Relaxed structures from a DFT study of these cases:
- an O vacancy with added F near the interface of Si4O5N2 on Si(001)
- an O vacancy near the interface of Si4O5N2 on Si(001)

They can include metastable forms and reference structures, such as a clean host or a free molecule. Learned potentials proposed many of the starting structures, and made any amorphous part.

A periodic cell (FH6N22O53Si154, charge +1), relaxed in r2SCAN:
236
Lattice="11.5491 0 0 0 11.5491 0 -0.5436 -0.5228 28.8671" pbc="T T T"
O 10.91 7.319 0.151
O 0.399 11.336 0.311
O 3.307 11.31 0.338
Si 10.305 11.401 0.52
Si 2.2 3.556 0.647
Si 9.305 3.844 0.573
O 5.142 6.026 0.586
Si 4.569 7.54 0.647
Si 4.951 11.258 0.628
Si 5.194 3.283 0.817
Si 9.473 7.45 1.005
Si 2.273 7.581 1.024
Si 1.849 11.34 1.131
Si 9.576 1.782 1.819
O 5.57 8.072 1.82
Si 5.473 5.235 2.027
Si 1.803 5.516 2.028
Si 9.565 9.569 1.985
Si 5.493 1.46 2.135
Si 1.847 1.82 2.232
Si 9.392 5.515 2.231
Si 5.549 9.659 2.282
Si 1.826 9.412 2.391
Si 7.595 1.707 3.263
Si 11.37 1.839 3.424
Si 11.417 5.543 3.436
Si 7.397 5.593 3.411
Si 7.625 9.637 3.4
Si 3.659 5.549 3.509
Si 11.354 9.436 3.534
Si 3.705 1.709 3.634
Si 3.705 9.549 3.741
Si 7.511 3.636 4.729
Si 7.51 7.591 4.708
Si 7.598 -0.08 4.824
Si 11.376 7.478 4.829
Si 11.39 11.425 4.807
Si 3.713 3.671 4.917
Si 11.397 3.684 4.868
Si 3.713 7.497 4.88
Si 3.658 11.428 5.058
Si 9.421 7.508 6.14
Si 1.767 3.659 6.248
Si 5.661 3.652 6.213
Si 9.428 3.679 6.161
Si 1.758 7.51 6.206
Si 5.656 7.533 6.19
Si 5.675 11.405 6.227
Si 9.494 11.419 6.201
Si 1.699 11.399 6.287
Si 9.436 5.603 7.541
Si 9.464 9.45 7.517
Si 5.648 1.748 7.594
Si 1.755 1.758 7.631
Si 9.475 1.772 7.571
Si 1.77 5.602 7.594
Si 5.668 5.601 7.555
Si 1.747 9.433 7.584
Si 5.642 9.456 7.557
Si 3.718 1.73 8.94
Si 7.558 1.734 8.942
Si 3.729 5.6 8.931
Si 11.369 5.603 8.927
Si 3.708 9.445 8.92
Si 11.369 9.448 8.924
Si 7.558 9.456 8.917
Si -0.165 1.754 8.961
Si 7.553 5.6 8.95
Si -0.162 -0.186 10.316
Si 7.544 -0.187 10.315
Si -0.154 3.671 10.296
Si 3.724 3.655 10.286
Si 7.547 3.652 10.276
Si -0.162 7.542 10.291
Si 3.74 7.529 10.314
Si 7.561 7.545 10.287
Si 3.703 11.356 10.301
Si 1.792 3.641 11.634
Si 9.456 3.613 11.619
Si 1.781 7.542 11.641
Si 1.787 -0.193 11.67
Si 5.611 -0.202 11.686
Si 9.461 -0.187 11.685
Si 5.648 3.65 11.659
Si 5.681 7.554 11.704
Si 9.466 7.558 11.655
Si 1.823 5.582 12.941
Si 9.503 5.558 12.876
Si 1.756 1.73 13.04
Si 5.589 1.732 13.037
Si 5.702 5.574 13.009
Si 9.442 1.735 13.054
Si 1.819 9.445 13.057
Si 5.652 9.468 13.126
Si 9.46 9.461 13.074
Si -0.154 5.484 14.205
Si 7.703 5.587 14.331
Si 3.751 5.659 14.307
Si -0.185 1.653 14.41
Si 7.503 1.651 14.428
Si 3.676 1.776 14.421
Si -0.135 9.428 14.374
Si 3.722 9.434 14.496
Si 7.58 9.538 14.529
Si -0.096 7.393 15.509
Si 7.257 3.635 15.62
Si -0.172 3.621 15.682
Si 3.569 3.785 15.698
Si 7.617 7.501 15.69
Si -0.23 -0.259 15.817
Si 3.695 -0.141 15.784
Si 3.767 7.473 15.854
Si 7.582 -0.105 16.056
Si 5.46 4.481 16.871
Si 1.714 6.906 16.89
Si 9.604 7.145 16.884
Si 1.712 0.163 16.992
H 1.719 1.661 16.969
Si 1.709 4.391 16.993
Si 5.786 6.819 16.971
Si 5.519 -0.06 17.267
O 8.092 3.079 17.298
Si 9.687 3.86 17.279
Si 9.601 -0.086 17.473
N 9.569 5.509 17.527
O 1.387 7.891 18.164
O 5.331 10.142 18.233
N 5.536 1.416 18.279
O 1.98 3.66 18.434
O 5.938 4.005 18.425
O 10.059 1.105 18.521
Si 6.792 2.633 18.469
O 6.27 6.957 18.527
N 9.888 7.716 18.505
O 9.375 10.228 18.483
F 10.344 3.502 18.704
Si 9.923 6.109 19.136
Si 1.771 -0.025 19.32
Si 9.353 8.97 19.494
N 3.499 -0.048 19.566
Si 1.746 8.423 19.647
O 3.358 8.721 19.573
Si 4.371 9.991 19.564
Si 4.439 1.412 19.686
O 7.547 2.205 19.812
N 0.942 1.506 19.864
Si 1.801 3.063 19.938
Si 7.141 7.035 19.901
Si 10.767 1.347 20.01
N 7.754 8.654 20.03
N 1.109 10.027 20.014
N 8.524 5.948 20.127
N 3.363 2.57 20.524
O 1.237 7.157 20.601
O 7.51 -0.311 20.742
O 1.085 4.361 20.713
Si 0.221 5.804 20.659
O 10.31 9.07 20.844
O 5.351 9.753 20.829
O 10.541 0.011 20.879
H 6.142 6.761 20.934
O 10.116 2.489 20.96
Si 7.05 1.21 21.062
Si 6.96 9.748 21.069
N 5.37 1.327 21.162
Si -0.142 10.238 21.191
Si 8.967 5.668 21.763
H 3.008 0.488 22.036
Si 3.888 1.659 22.007
N 10.693 5.897 22.03
O 8.562 4.178 22.238
O 7.904 1.706 22.328
Si 9.192 2.694 22.286
O 8.044 6.72 22.566
O 7.275 9.302 22.604
O 0.538 10.44 22.651
Si 7.193 7.851 23.334
O 5.607 7.462 23.368
O 3.979 2.063 23.584
O 10.044 2.443 23.614
H 1.503 5.163 23.642
Si 10.943 6.198 23.717
O 10.756 7.793 24.032
Si 0.993 10.934 24.159
O 2.498 -0.01 24.335
H 7.061 4.407 24.335
N 0.835 5.497 24.323
O 3.201 8.106 24.337
O 9.638 5.568 24.466
O 0.022 0.585 24.621
Si 4.682 7.534 24.695
Si 3.586 1.08 24.876
N 7.809 7.777 24.929
Si 10.45 1.685 24.975
N 0.862 9.513 25.102
N 7.098 4.978 25.168
Si 8.368 6.115 25.321
Si 10.884 8.784 25.319
O 4.903 0.299 25.406
O 4.587 6.044 25.37
O 9.769 9.943 25.43
Si 2.176 8.532 25.546
O 9.194 0.94 25.672
N 5.352 8.64 25.828
O 10.99 2.811 25.982
Si 1.341 5.585 25.976
N 7.253 10.57 26.031
O 3.029 2.009 26.077
Si 7.032 8.851 26.051
Si 5.723 5.168 26.168
O 1.82 7.11 26.243
Si 8.881 11.02 26.272
O 2.476 4.515 26.415
Si 5.913 -0.057 26.648
O 2.938 9.43 26.642
O 10.874 7.928 26.687
N 5.096 3.694 26.795
N 8.853 6.183 26.945
Si 3.4 3.314 27.003
N -0.012 5.281 26.995
Si 4.424 9.13 27.174
O 6.481 1.318 27.292
Si -0.4 3.642 27.349
O 6.278 6.057 27.421
Si 10.446 6.538 27.413
O 7.43 8.4 27.568
Si 6.078 2.77 27.925
N 5.083 10.563 27.878
O 9.208 10.974 27.863
Si 7.612 6.814 27.957
O 0.72 2.854 28.197
O 4.336 7.914 28.219
O 9.89 3.623 28.33
O 7.434 3.451 28.488
H 1.203 7.303 28.54
N 3.19 2.978 28.716

A periodic cell (FH6N22O53Si154, charge -1), relaxed in r2SCAN:
236
Lattice="11.5491 0 0 0 11.5491 0 -0.5436 -0.5228 28.8671" pbc="T T T"
O 10.907 7.29 0.139
O 3.305 11.327 0.326
O 0.397 11.353 0.308
Si 10.302 11.399 0.519
Si 9.302 3.839 0.558
O 5.15 6.029 0.59
Si 4.574 7.541 0.647
Si 4.95 11.256 0.617
Si 2.209 3.569 0.669
Si 5.201 3.288 0.819
Si 9.468 7.445 0.986
Si 2.275 7.592 1.013
Si 1.849 11.356 1.124
Si 9.567 1.787 1.808
O 5.557 8.076 1.833
Si 5.478 5.24 2.032
Si 1.804 5.534 2.031
Si 9.563 9.566 1.972
Si 5.492 1.461 2.128
Si 1.848 1.831 2.237
Si 9.387 5.516 2.217
Si 5.542 9.668 2.279
Si 1.826 9.426 2.38
Si 7.59 1.722 3.259
Si 11.36 1.861 3.41
Si 7.4 5.605 3.41
Si 11.409 5.56 3.426
Si 7.622 9.65 3.39
Si 3.662 5.566 3.508
Si 11.35 9.451 3.52
Si 3.709 1.726 3.631
Si 3.7 9.57 3.737
Si 7.505 3.652 4.731
Si 7.507 7.608 4.703
Si 7.592 -0.064 4.815
Si 11.367 7.496 4.817
Si 11.373 11.45 4.783
Si 3.709 3.689 4.915
Si 11.387 3.704 4.858
Si 3.71 7.518 4.875
Si 3.653 11.45 5.051
Si 9.416 7.534 6.136
Si 9.487 -0.103 6.19
Si 1.756 3.686 6.236
Si 5.654 3.676 6.215
Si 9.423 3.704 6.161
Si 1.748 7.535 6.189
Si 5.652 7.558 6.185
Si 5.669 11.429 6.221
Si 1.679 -0.11 6.254
Si 9.429 5.632 7.54
Si 1.722 9.478 7.536
Si 9.456 9.482 7.507
Si 1.737 1.785 7.614
Si 5.638 1.77 7.593
Si 9.466 1.796 7.569
Si 1.757 5.63 7.581
Si 5.66 5.63 7.553
Si 5.631 9.484 7.551
Si 3.694 1.76 8.925
Si 7.549 1.764 8.942
Si 3.711 5.636 8.919
Si 7.545 5.635 8.95
Si 11.364 5.637 8.926
Si 3.664 9.5 8.872
Si 7.552 9.495 8.907
Si 11.369 9.49 8.902
Si 11.376 1.785 8.958
Si -0.162 -0.156 10.31
Si 3.679 -0.163 10.285
Si 7.539 -0.155 10.318
Si -0.164 3.702 10.294
Si 3.703 3.684 10.268
Si 7.537 3.686 10.275
Si -0.164 7.594 10.272
Si 3.675 7.601 10.258
Si 7.547 7.59 10.278
Si 1.782 3.668 11.636
Si 5.621 3.693 11.636
Si 9.449 3.652 11.619
Si 9.474 7.616 11.631
Si 5.602 7.668 11.609
Si 1.78 -0.167 11.681
Si 5.586 -0.153 11.667
Si 9.468 -0.149 11.682
Si 1.758 7.567 11.654
Si 9.495 5.622 12.841
Si 5.577 5.707 12.852
Si 5.592 1.766 13.025
Si 1.764 5.597 12.965
Si 1.758 1.759 13.051
Si 9.454 1.765 13.055
Si 1.812 9.471 13.08
Si 5.635 9.528 13.114
Si 9.457 9.505 13.08
Si 7.549 5.792 14.067
Si -0.207 5.448 14.254
Si 3.72 5.689 14.286
Si -0.172 1.709 14.432
Si 7.505 1.738 14.404
Si 3.689 1.822 14.423
Si -0.143 9.426 14.402
Si 3.726 9.466 14.522
Si 7.567 9.625 14.53
Si 7.383 3.875 15.313
Si -0.133 7.375 15.532
Si 7.598 7.56 15.626
Si 3.639 3.826 15.717
Si -0.199 -0.229 15.812
Si 3.732 -0.088 15.805
Si -0.259 3.607 15.824
Si 3.766 7.476 15.86
Si 7.624 -0.017 16.077
Si 9.11 3.855 16.809
Si 5.645 4.455 16.792
Si 5.818 6.807 16.935
Si 1.704 6.895 16.893
Si 9.537 7.076 16.884
Si 1.74 0.186 17.008
H 1.722 1.682 16.992
Si 1.718 4.37 17.018
Si 5.564 -0.019 17.311
N 9.379 5.435 17.4
Si 9.673 -0.088 17.512
O 8.256 2.72 17.741
O 1.41 7.89 18.169
O 5.339 10.131 18.198
O 6.034 3.965 18.346
N 5.614 1.366 18.428
O 9.543 10.143 18.447
O 2.028 3.648 18.463
O 6.32 6.971 18.487
N 9.891 7.532 18.499
O 10.163 1.077 18.578
Si 6.885 2.603 18.612
Si 9.942 5.746 19.043
F 10.247 4.047 19.148
Si 1.81 -0.031 19.346
Si 9.457 8.849 19.44
Si 4.412 9.958 19.548
N 3.529 -0.086 19.609
O 3.404 8.687 19.562
Si 1.79 8.401 19.65
Si 4.487 1.353 19.781
Si 7.22 7.019 19.848
N 0.986 1.497 19.928
Si 1.84 3.069 19.973
N 7.839 8.647 19.994
N 1.166 10.01 20.018
Si 10.812 1.301 20.073
O 7.377 2.315 20.119
N 8.529 5.877 20.102
N 3.406 2.55 20.566
Si 0.248 5.811 20.61
O 1.297 7.165 20.634
O 7.529 -0.295 20.806
O 1.161 4.364 20.768
O 10.396 8.982 20.812
O 5.421 9.702 20.785
O 10.595 -0.054 20.923
H 6.208 6.801 20.889
O 10.092 2.381 21.031
Si 7.031 9.725 21.03
Si 6.995 1.183 21.241
Si -0.092 10.167 21.181
N 5.31 1.184 21.332
Si 8.979 5.614 21.717
N 10.702 5.864 22.013
H 2.838 0.545 22.092
Si 3.818 1.635 22.06
Si 9.171 2.646 22.333
O 8.576 4.14 22.268
O 7.889 1.647 22.506
O 8.06 6.65 22.576
O 7.313 9.252 22.575
O 0.582 10.352 22.661
Si 7.211 7.805 23.294
O 5.615 7.438 23.357
O 3.911 2.059 23.641
H 1.477 5.086 23.625
O 10.063 2.451 23.656
Si 10.943 6.164 23.681
O 10.761 7.761 24.029
Si 1.003 10.881 24.153
H 7.062 4.397 24.312
N 0.842 5.476 24.308
O 3.204 8.084 24.341
O 2.503 -0.067 24.389
O 9.664 5.541 24.488
O 0.024 0.535 24.599
Si 4.691 7.516 24.678
Si 3.569 1.05 24.91
N 7.811 7.749 24.908
Si 10.476 1.651 24.977
N 0.863 9.477 25.125
N 7.104 4.95 25.158
Si 8.376 6.09 25.299
Si 10.887 8.745 25.312
O 4.91 0.287 25.412
O 4.592 6.028 25.363
O 9.772 9.905 25.438
Si 2.179 8.497 25.552
O 9.22 0.913 25.69
N 5.358 8.626 25.814
O 11.049 2.745 26.006
Si 1.339 5.554 25.954
Si 7.041 8.83 26.021
N 7.26 10.553 26.022
O 3.027 1.953 26.142
Si 5.728 5.146 26.152
O 1.828 7.072 26.247
Si 8.891 10.993 26.268
O 2.471 4.476 26.397
Si 5.924 -0.073 26.642
O 10.876 7.894 26.686
O 2.943 9.389 26.656
N 5.093 3.675 26.787
N 8.849 6.157 26.934
Si 3.398 3.294 27.01
N -0.007 5.25 26.99
Si 4.44 9.111 27.165
O 6.487 1.301 27.299
Si -0.387 3.612 27.35
O 6.278 6.034 27.411
Si 10.443 6.503 27.4
O 7.433 8.382 27.543
Si 6.077 2.758 27.918
Si 7.611 6.798 27.936
N 5.089 10.549 27.872
O 9.201 10.946 27.864
O 0.719 2.847 28.233
O 4.37 7.902 28.22
O 9.883 3.596 28.306
O 7.429 3.449 28.477
H 1.199 7.312 28.531
N 3.193 2.995 28.731

A periodic cell (FH6N22O53Si154, net moment 1 μB), relaxed in r2SCAN:
236
Lattice="11.5491 0 0 0 11.5491 0 -0.5436 -0.5228 28.8671" pbc="T T T"
O 10.911 7.28 0.151
O 0.398 11.35 0.308
O 3.306 11.324 0.329
Si 10.303 11.41 0.511
Si 9.297 3.839 0.561
O 5.16 6.026 0.595
Si 4.948 11.253 0.629
Si 2.199 3.563 0.661
Si 4.577 7.534 0.658
Si 5.191 3.285 0.819
Si 9.47 7.439 0.996
Si 2.276 7.587 1.012
Si 1.849 11.351 1.126
Si 9.561 1.787 1.811
O 5.548 8.069 1.854
Si 5.474 5.232 2.039
Si 1.796 5.527 2.027
Si 9.555 9.569 1.964
Si 5.484 1.461 2.134
Si 1.841 1.828 2.237
Si 9.381 5.51 2.224
Si 5.535 9.663 2.292
Si 1.82 9.42 2.38
Si 7.583 1.719 3.263
Si 11.353 1.857 3.412
Si 7.394 5.598 3.417
Si 11.403 5.555 3.429
Si 7.618 9.647 3.393
Si 3.652 5.559 3.509
Si 11.341 9.449 3.517
Si 3.699 1.723 3.635
Si 3.688 9.566 3.744
Si 7.496 3.645 4.738
Si 7.498 7.604 4.706
Si 7.582 -0.069 4.82
Si 11.354 7.493 4.815
Si 11.361 11.445 4.785
Si 3.698 3.684 4.92
Si 11.377 3.7 4.862
Si 3.698 7.511 4.877
Si 3.64 11.447 5.057
Si 9.405 7.528 6.139
Si 9.475 -0.108 6.196
Si 1.744 3.68 6.24
Si 5.643 3.669 6.221
Si 9.413 3.697 6.167
Si 1.734 7.528 6.189
Si 5.64 7.551 6.188
Si 5.658 11.424 6.226
Si 1.665 11.434 6.258
Si 9.416 5.626 7.545
Si 1.704 9.47 7.535
Si 9.441 9.475 7.512
Si 1.721 1.78 7.62
Si 5.624 1.764 7.602
Si 9.451 1.79 7.577
Si 1.742 5.624 7.583
Si 5.647 5.623 7.557
Si 5.615 9.478 7.554
Si 3.677 1.752 8.93
Si 3.696 5.628 8.921
Si 11.351 5.63 8.93
Si 3.643 9.489 8.869
Si 7.535 9.486 8.913
Si 11.354 9.481 8.906
Si 7.535 1.758 8.954
Si 11.361 1.779 8.966
Si 7.531 5.628 8.956
Si -0.179 -0.166 10.315
Si 3.648 -0.177 10.283
Si 7.519 -0.166 10.326
Si -0.179 3.697 10.302
Si 3.686 3.677 10.274
Si 7.52 3.683 10.288
Si -0.178 7.585 10.277
Si 3.656 7.593 10.256
Si 7.528 7.581 10.287
Si 1.766 3.659 11.643
Si 5.599 3.686 11.648
Si 9.435 3.651 11.632
Si 9.459 7.607 11.637
Si 5.577 7.657 11.614
Si 1.756 -0.177 11.694
Si 5.551 -0.174 11.658
Si 9.454 -0.162 11.688
Si 1.744 7.558 11.658
Si 9.477 5.622 12.861
Si 5.54 5.703 12.868
Si 5.551 1.739 13.013
Si 1.753 5.59 12.969
Si 1.739 1.754 13.063
Si 9.438 1.757 13.056
Si 1.795 9.456 13.09
Si 5.604 9.517 13.116
Si 9.444 9.49 13.089
Si 7.518 5.788 14.073
Si -0.212 5.451 14.265
Si 3.686 5.678 14.321
Si -0.192 1.707 14.444
Si 7.47 1.686 14.37
Si 3.666 1.813 14.44
Si -0.157 9.41 14.419
Si 3.704 9.458 14.538
Si 7.543 9.62 14.519
Si 7.276 3.824 15.239
Si -0.115 7.362 15.576
Si 7.538 7.571 15.633
Si -0.181 -0.238 15.815
Si 3.732 -0.096 15.821
Si -0.279 3.616 15.832
Si 3.602 3.809 15.756
Si 3.72 7.474 15.892
Si 7.63 -0.039 16.072
Si 9.017 3.807 16.679
Si 5.621 4.452 16.799
Si 9.494 7.051 16.814
Si 1.748 0.177 17.035
H 1.725 1.675 17.04
Si 5.766 6.81 16.962
Si 1.687 6.87 16.989
Si 1.687 4.363 17.075
Si 5.585 -0.022 17.304
N 9.105 5.399 17.321
Si 9.699 -0.14 17.499
O 8.295 2.723 17.752
O 5.392 10.131 18.203
O 6.061 3.965 18.341
O 1.398 7.782 18.332
N 5.644 1.361 18.426
O 9.606 10.047 18.398
O 6.216 7.002 18.535
N 9.827 7.42 18.517
O 10.192 1.015 18.584
Si 6.905 2.598 18.602
O 1.956 3.686 18.553
Si 9.46 5.784 18.917
Si 1.851 -0.047 19.372
F 10.432 4.568 19.359
Si 9.462 8.809 19.448
Si 4.466 9.969 19.549
N 3.572 -0.09 19.609
O 3.471 8.69 19.551
Si 1.876 8.395 19.749
Si 4.533 1.343 19.79
Si 7.065 7.093 19.917
N 1.022 1.476 19.967
Si 1.889 3.042 20.045
N 7.842 8.651 20.012
Si 10.847 1.262 20.071
O 7.407 2.332 20.109
N 8.315 5.864 20.146
N 1.224 9.998 20.073
N 3.46 2.529 20.58
O 7.589 -0.279 20.791
Si 0.516 5.825 20.804
O 10.438 8.953 20.782
O 5.461 9.732 20.8
O 10.608 -0.075 20.94
O 10.12 2.415 20.943
O 1.495 7.214 20.862
O 1.288 4.319 20.959
H 6.064 6.962 20.974
Si 7.067 9.76 21.055
Si 7.046 1.197 21.234
Si -0.066 10.15 21.202
N 5.365 1.174 21.336
Si 8.98 5.638 21.723
N 10.725 5.902 21.978
H 2.908 0.509 22.092
Si 3.875 1.611 22.076
O 8.637 4.148 22.238
Si 9.237 2.654 22.294
O 7.959 1.66 22.484
O 8.085 6.7 22.557
O 7.354 9.287 22.593
O 0.576 10.339 22.687
Si 7.234 7.838 23.316
O 5.641 7.47 23.366
O 3.946 2.045 23.648
O 10.155 2.446 23.594
H 1.21 4.713 23.716
Si 10.945 6.184 23.681
O 10.799 7.766 24.051
Si 1.02 10.881 24.174
H 7.068 4.389 24.32
N 0.843 5.471 24.278
O 3.226 8.108 24.341
O 2.524 -0.073 24.381
O 9.641 5.554 24.439
O 0.056 0.546 24.615
Si 4.707 7.53 24.687
Si 3.588 1.039 24.92
N 7.834 7.76 24.92
Si 10.496 1.66 24.956
N 0.878 9.487 25.148
N 7.105 4.958 25.155
Si 8.38 6.093 25.306
Si 10.904 8.757 25.339
O 4.923 0.274 25.422
O 4.601 6.038 25.359
O 9.788 9.917 25.436
O 9.221 0.924 25.631
Si 2.195 8.499 25.553
N 5.377 8.628 25.829
Si 1.335 5.543 25.937
O 11.034 2.773 25.983
Si 7.059 8.837 26.04
N 7.274 10.558 26.031
O 3.034 1.946 26.14
Si 5.729 5.151 26.154
O 1.805 7.065 26.203
Si 8.903 11.014 26.256
O 2.465 4.46 26.364
Si 5.934 -0.075 26.659
O 10.876 7.904 26.707
O 2.955 9.366 26.676
N 5.092 3.68 26.785
N 8.864 6.151 26.933
Si 3.397 3.293 27.006
N 0 5.249 26.995
Si 4.455 9.104 27.183
O 6.491 1.306 27.303
Si -0.392 3.613 27.349
O 6.289 6.038 27.406
Si 10.454 6.502 27.413
O 7.457 8.381 27.555
O 9.223 10.997 27.848
Si 6.074 2.762 27.923
Si 7.624 6.792 27.941
N 5.099 10.546 27.886
O 0.714 2.833 28.219
O 4.393 7.892 28.234
O 9.877 3.591 28.303
O 7.423 3.457 28.482
H 1.209 7.304 28.524
N 3.186 3 28.725

A periodic cell (FH6N22O53Si154, charge -1), relaxed in r2SCAN:
236
Lattice="11.5491 0 0 0 11.5491 0 -0.5436 -0.5228 28.8671" pbc="T T T"
O 10.911 7.299 0.133
O 3.31 11.329 0.323
O 0.405 11.354 0.295
Si 10.309 11.409 0.501
Si 9.302 3.841 0.553
O 5.151 6.032 0.584
Si 4.576 7.544 0.645
Si 4.954 11.262 0.617
Si 2.195 3.569 0.658
Si 5.192 3.29 0.819
Si 9.475 7.451 0.989
Si 2.279 7.593 1.015
Si 1.853 11.357 1.119
Si 9.576 1.79 1.802
O 5.57 8.081 1.82
Si 5.482 5.242 2.027
Si 1.806 5.533 2.027
Si 9.572 9.575 1.963
Si 5.498 1.464 2.126
Si 1.85 1.833 2.231
Si 9.4 5.517 2.212
Si 5.553 9.67 2.274
Si 1.833 9.429 2.378
Si 7.6 1.724 3.254
Si 11.368 1.86 3.409
Si 7.41 5.605 3.402
Si 11.419 5.562 3.427
Si 7.634 9.653 3.384
Si 3.668 5.566 3.503
Si 11.358 9.456 3.517
Si 3.713 1.728 3.626
Si 3.71 9.57 3.731
Si 7.52 3.653 4.725
Si 7.523 7.609 4.696
Si 7.607 -0.063 4.811
Si 11.382 7.5 4.815
Si 11.389 11.45 4.784
Si 3.723 3.689 4.911
Si 11.402 3.704 4.857
Si 3.724 7.518 4.87
Si 3.668 11.451 5.046
Si 9.432 7.535 6.132
Si 9.503 -0.102 6.187
Si 1.773 3.685 6.235
Si 5.671 3.675 6.209
Si 9.439 3.704 6.158
Si 1.766 7.538 6.189
Si 5.669 7.557 6.177
Si 5.685 11.431 6.215
Si 1.699 -0.112 6.256
Si 5.681 5.628 7.546
Si 9.449 5.632 7.536
Si 1.752 9.478 7.543
Si 5.655 9.484 7.543
Si 9.478 9.483 7.504
Si 1.762 1.784 7.615
Si 5.66 1.771 7.588
Si 9.487 1.797 7.565
Si 1.779 5.63 7.579
Si 3.722 1.759 8.926
Si 7.571 1.764 8.938
Si -0.164 5.635 8.922
Si 3.736 5.635 8.916
Si 7.566 5.633 8.944
Si -0.157 9.49 8.899
Si 3.701 9.498 8.879
Si 7.574 9.495 8.902
Si -0.151 1.784 8.955
Si -0.135 -0.157 10.309
Si 3.723 -0.162 10.291
Si 7.568 -0.155 10.313
Si -0.141 3.7 10.291
Si 3.732 3.685 10.269
Si 7.562 3.685 10.272
Si -0.137 7.593 10.267
Si 3.719 7.593 10.261
Si 7.573 7.589 10.27
Si 9.473 3.649 11.617
Si 1.808 3.666 11.63
Si 5.65 3.694 11.639
Si 1.793 7.567 11.639
Si 5.646 7.647 11.625
Si 9.497 7.613 11.622
Si 1.815 -0.168 11.672
Si 5.632 -0.143 11.682
Si 9.494 -0.148 11.679
Si 9.519 5.624 12.833
Si 1.806 5.603 12.948
Si 5.645 5.688 12.884
Si 1.793 1.753 13.043
Si 5.645 1.782 13.045
Si 9.474 1.764 13.056
Si 1.841 9.467 13.065
Si 5.669 9.521 13.11
Si 9.476 9.501 13.069
Si 7.615 5.725 14.127
Si -0.169 5.453 14.22
Si 3.759 5.681 14.274
Si -0.142 1.707 14.413
Si 3.725 1.822 14.417
Si 7.55 1.794 14.443
Si -0.119 9.423 14.38
Si 3.754 9.464 14.508
Si 7.593 9.614 14.533
Si 7.638 3.872 15.501
Si -0.091 7.372 15.511
Si 7.632 7.544 15.629
Si 3.737 3.824 15.707
Si -0.209 -0.241 15.792
Si 3.735 -0.094 15.797
Si -0.174 3.628 15.771
Si 3.802 7.475 15.84
Si 7.599 -0.011 16.053
Si 5.75 4.436 16.776
Si 5.84 6.791 16.922
Si 1.748 6.883 16.864
Si 9.585 7.087 16.869
Si 1.73 0.178 16.983
H 1.716 1.675 16.978
Si 1.801 4.358 16.964
Si 9.396 3.768 17.15
Si 5.543 -0.039 17.327
Si 9.614 -0.098 17.457
N 9.515 5.468 17.513
O 8.205 2.616 17.767
O 1.4 7.872 18.141
O 5.296 10.117 18.227
O 2.057 3.656 18.436
O 6.024 3.953 18.363
O 9.352 10.186 18.436
O 10.171 0.995 18.544
N 5.577 1.339 18.454
O 6.291 6.968 18.495
N 9.883 7.666 18.498
Si 6.845 2.573 18.632
F 10.347 3.486 18.55
Si 9.908 6.029 19.09
Si 1.77 -0.034 19.316
Si 9.359 8.939 19.46
N 3.479 -0.096 19.633
Si 1.725 8.399 19.626
O 3.341 8.682 19.596
Si 4.357 9.949 19.569
Si 4.451 1.335 19.799
N 0.963 1.508 19.885
Si 1.829 3.055 19.925
Si 7.15 7.023 19.869
Si 10.784 1.342 20.017
N 7.765 8.644 20.031
N 1.09 10.011 19.987
N 8.515 5.918 20.121
O 7.303 2.333 20.163
N 3.378 2.552 20.567
Si 0.199 5.768 20.624
O 1.2 7.14 20.584
O 1.095 4.344 20.709
O 7.47 -0.299 20.826
O 10.299 9.075 20.828
O 5.353 9.691 20.82
O 10.042 2.465 20.935
H 6.149 6.757 20.907
O 10.584 0.032 20.953
Si 6.96 9.729 21.065
Si -0.139 10.223 21.178
Si 6.947 1.183 21.267
N 5.26 1.165 21.363
Si 8.949 5.618 21.74
N 10.676 5.851 22.017
H 2.76 0.582 22.104
Si 3.768 1.644 22.07
Si 9.158 2.649 22.289
O 8.54 4.142 22.266
O 7.891 1.639 22.502
O 8.039 6.664 22.584
O 7.267 9.263 22.606
O 0.566 10.367 22.649
Si 7.188 7.811 23.315
O 5.599 7.422 23.368
O 3.877 2.072 23.649
O 10.091 2.44 23.587
H 1.467 5.085 23.624
Si 10.93 6.164 23.689
O 10.748 7.762 24.016
Si 0.998 10.886 24.144
H 7.052 4.393 24.323
N 0.831 5.478 24.305
O 3.195 8.086 24.342
O 2.501 -0.075 24.392
O 9.646 5.542 24.484
O 0.028 0.544 24.595
Si 4.678 7.517 24.69
Si 3.557 1.053 24.915
Si 10.469 1.661 24.938
N 7.8 7.753 24.92
N 0.853 9.477 25.11
N 7.09 4.955 25.163
Si 8.363 6.093 25.309
Si 10.876 8.75 25.3
O 4.907 0.299 25.407
O 4.578 6.033 25.38
O 9.764 9.913 25.419
O 9.207 0.922 25.639
Si 2.168 8.502 25.55
N 5.35 8.634 25.815
O 11.026 2.764 25.97
Si 1.333 5.556 25.954
Si 7.033 8.838 26.032
N 7.256 10.56 26.022
O 3.016 1.95 26.151
Si 5.718 5.151 26.163
O 1.816 7.075 26.242
Si 8.888 11.008 26.247
O 2.463 4.476 26.389
Si 5.92 -0.064 26.64
O 10.864 7.897 26.671
O 2.931 9.396 26.652
N 5.085 3.678 26.789
N 8.843 6.16 26.939
Si 3.389 3.295 27.012
N -0.018 5.252 26.98
Si 4.428 9.121 27.165
O 6.487 1.309 27.296
Si -0.4 3.61 27.329
O 6.274 6.04 27.416
Si 10.438 6.507 27.397
O 7.426 8.389 27.552
O 9.219 10.976 27.84
Si 6.07 2.761 27.922
Si 7.608 6.803 27.945
N 5.084 10.557 27.867
O 0.711 2.849 28.213
O 4.359 7.907 28.215
O 9.867 3.583 28.279
O 7.417 3.455 28.488
H 1.206 7.31 28.53
N 3.184 2.999 28.729
